Calculations on BaAg2Si2 (space group I4/mmm) with HISS yield a theoretical E_gap of 0.0 eV. Calculations on aluminum vanadate (AlVO4) (space group Fd-3m) with AM05 yield a theoretical E_gap of 2.9 eV. With revPBE0, we obtain for BaLaS2F (space group P4/nmm) a theoretical E_gap of 2.2 eV. With r2SCAN, we obtain for Na2MoOF5 (space group I4mm) a theoretical E_gap of 1.8 eV.